Computed values

Crystal; Symmetry; System; Functional; Result
BeZn3S4; R3m; neutral Zn vacancy (site 2 of 3), 32-atom cell, from the pure elements; DFT-PBEsol; formation enthalpy 3.9 eV
Al₂NP; P4̄m2, tetragonal; (100) face, 8.9 Å thick; PBEsol+D3; conduction band minimum below the vacuum level 4.2 eV
Al₄GeO₈; C2/m, monoclinic; (001) face, 22.7 Å thick; HSE06@PBE; calculated bandgap energy 4.0 eV
TaSiAs; P4/nmm, tetragonal; (100) face, 7.0 Å thick; DFT-PBEsol; workfunction 4.6 eV